Computed values

[r2SCAN meta-GGA] a Ge vacancy near the interface of SiO2 on Si0.5Ge0.5(001) strained to Si, 9.0 Å into the Si0.5Ge0.5 from interface 2, at a site bonded to 2 Ge + 2 Si (remark: one site in one model; one charge is only metastable; the defect moves or rebonds away from this site; the same calculation in HSE06 missed its lab check): transition level above valence band of Si0.5Ge0.5 (-3/-4) = 1.02 eV